{"formula": "monoclinic hafnium dioxide", "sg": "P2_1/c", "case": "C–Sr complex (CO–SrHf), charge -1, spin 1/2, on the O site with 3 Hf at a mean 2.08 Å, about C1 symmetry, nucleus: Hf with 6 O at 2.02 to 2.29 Å and 1 C at 2.25 Å, 2.25 Å from the atom with the most spin", "xc": "DD-PBE0 on HSE06 geometries", "net unpaired spin inside the atomic Voronoi polyhedron [electrons]": 0.011}
{"formula": "β-Si3N4(10-10) with 4.5 NH2/nm² and 4.5 NH/nm²", "case": "band of the rock of NH2 bonded to Si (one mode per cell) at the reacting site after the step N-H* + SiMe3(NMe2) → N-SiMe3* + HNMe2, supercell cross-section 1.3 nm²", "xc": "rev-vdW-DF2", "remark": "not checked against measurements; the product may have lower forms", "out-of-plane IR intensity per cell [km/mol]": 9.8}
{"formula": "hydroxylated α-cristobalite SiO2(101) (single silanols, 4.9 OH/nm²)", "case": "N atom (in C4H12NOSi; bonded to H, C and Si; accepting an H bond from O, donating an H bond to O) of the adsorbed product of the step O-SiH2(NHtBu)* + OH → O-SiH(NHtBu)(OH)* + H (earlier: SiH2(NHtBu)2 binds at O-H and loses NHtBu as tBuNH2), adsorbate coverage of 0.61 per nm²", "xc": "HSE06 ΔSCF on r2SCAN+rVV10 geometries", "remark": "not checked against measurements; the product may have lower forms", "core-level N 1s binding-energy shift (relative to N bonded to H, C and Si in gaseous SiH2(NHtBu)2) [eV]": 0.49}
{"formula": "fluorinated α-phase Al2O3(0001) with 10.2 F per square nanometre", "case": "ligand transfer F* + TiCl4 → Cl* + TiFCl3, which hands Cl to a top Al atom (originally bonded to 2 O and 2 F), 1.37 nm^2 surface supercell", "xc": "HSE06-D3(BJ)//r2SCAN+rVV10", "remark": "not checked against measurements; the starting site has a lower form", "E(most strongly bound state found) − E(separated reactants) [eV]": -1.20, "reaction energy from the most strongly bound state found to the separated products [eV]": 1.14}
{"formula": "Ir(acac)(CO)2(ads) → Ir(CH3C(O)CC(CH3)O)(CO)2(ads) + H(ads) on Ir(211) at a preadsorbed O coverage of 7.7 nm⁻²", "case": "1.82 nm² cell, acac: acetylacetonate", "xc": "rev-vdW-DF2", "remark": "this method missed its lab check on clean surfaces' barriers", "apparent activation energy relative to the gas-phase reactant [eV]": -0.16, "difference in gas-referenced transition-state energy between the covered and clean surfaces (covered − clean) [eV]": 3.15}
{"formula": "bare Ru(0001)", "case": "band of the bend of CH bonded to two C and two Ru (mixed with the bend of CH bonded to two C and Ru; the higher in wavenumber of 2 such; one mode per cell) at the reacting site after the step RuCp2 → Ru(C5H5)* + C5H5*, 1.0 nm² cell", "xc": "rev-vdW-DF2", "remark": "such values missed their lab check in r2SCAN+rVV10; the product may have lower forms", "vibrational frequency in the harmonic approximation [cm⁻¹]": 865}
{"formula": "amorphous indium zinc oxide with an atomic In:Zn ratio of 2:1", "case": "O atom (bonded to 4 In; 3.68 Å from the defect) at an O vacancy (charge 0; the missing O was bonded to 3 In; nearest metals In at 1.6 Å, In at 2.0 Å, In at 2.4 Å, Zn at 3.1 Å and In at 3.5 Å)", "xc": "LAK on r2SCAN geometries", "remark": "such values missed their lab check; a learned potential made the glass", "¹⁷O quadrupole coupling C_Q (eQV_zz/h) [MHz]": -1.38}
{"formula": "6-cation-layer (01-11) free-standing slab of La2O3 in the hexagonal P-3m1 phase", "case": "1 units of 2 N in place of 3 O on every face per 55 Å² cell, 2×1, Miller indices referred to a 3.9 × 3.9 × 6.1 Å cell", "xc": "one-shot HSE06 on r2SCAN+rVV10 orbitals and geometries", "remark": "not checked against measurements", "specific surface energy (mean of both faces, relative to the crystal and free NH3 and H2O at 0 K) [J/m^2]": 2.68, "energy relative to the bulk hexagonal (P-3m1) phase and free NH3 and H2O at 0 K [meV per cation]": 762.8, "substitution energy relative to the bare film per 3 O replaced with 2 N, with NH3 as reactant and H2O as product (negative if favourable) [eV]": 6.853, "ionization energy shift with respect to the bare film (referenced to the bulk band edge, average of both faces) [eV]": -0.79}